compound, space group, case, theory, V/N [Å³ per atom]
Ga2Al5As2Sb5, R3m, +2.4% strain applied along the [0001] axis, r2SCAN meta-GGA, 27.8
SnSi3O8, P3, -, MACE-MPA-0+D3(BJ) (machine-learned potential), 17.5
BiSbSeTe2, P2/m, +0.75% strain applied along the [010] axis, HSE06+D3(BJ), 29.7
Sr2Si3Al, P-6m2, -, HISS, 23.6
In2Al2NSb3, P3m1, -, HSE06 hybrid DFT, 26.9
RbPS3, Immm, -, SevenNet-0 (machine-learned potential), 30.8
ordered Cs0.5Rb0.5Te, Pmc2_1, "biaxial ε_∥ = -1%, (001) plane", r2SCAN meta-GGA, 42.9
Ti2Ru3Al, P4/mmm, "biaxial ε_∥ = +1.2%, (001) plane", r2SCAN meta-GGA, 14.3